amorphous Si3N4 with surface densities of 4.3 NH2 and 4.3 NH per nm², reaction Co(CO)3(NO) → Co(CO)2(NO)* + CO, 1.16 nm² slab cell, gas phase at 10 Pa; transition-state theory on r2SCAN+rVV10 (remark: this method missed its lab check on sticking probabilities; its edge-sharing tetrahedra may be unusually reactive; one patch of a glass that a learned potential made; the slab has a lower form); log10(k_−1/s⁻¹) for the reverse step at 250 °C 7.0; log10 of the reactive sticking coefficient at 250 °C -10.4
reaction TaBr5* + AlH2* → TaBr4* + AlH2Br* on the Al-terminated Al3Ta(110) surface; RPBE//rev-vdW-DF2 (remark: this method puts whole depositions too far uphill); reaction energy E_rxn, non-interacting separate adsorbates -1.68 eV